DFT results

Fe2PtNi (Pmmm), (110) surface, 6.3 Å film; PBEsol; mean NN distance: 2.479 Å; distance between the top and bottom atomic planes of the slab: 4.285 Å; minimum distance between any two atoms: 2.439 Å
CoPt<sub>2</sub>Ni (Pmmm), (110) surface plane, t<sub>film</sub> = 6.4 Å; PBEsol; mean NN distance: 2.570 Å; distance between the top and bottom atomic planes of the slab: 4.263 Å; minimum distance between any two atoms: 2.558 Å